First-principles data

DFT-r2SCAN predicts that CaPtIrO6 [P-31c] has an abs(m_spin) on Ir (SOC) of 0.92 μ_B and an abs(m_spin) on O (SOC) of 0.18 μ_B. DFT-r2SCAN gives LiAg2NpS4 [P2/m] an abs(m_spin) on Np (SOC) of 2.34 μ_B.